DFT results

With r2SCAN+rVV10, we obtain for K₂Sr₃I₈ in C2/m, #12 a Bader partial charge averaged over K sites of 0.85 e, a Bader partial charge averaged over Sr sites of 1.54 e and a Bader partial charge averaged over I sites of -0.79 e.
With DFT-r2SCAN, we obtain for AlCr₃VS₈ in R3m, #160 a C11 of 126 GPa, a C12 of 41.7 GPa, a C13 of 36.2 GPa, a C33 of 134 GPa, a C44 of 37.9 GPa and a C14 of 8.0 GPa.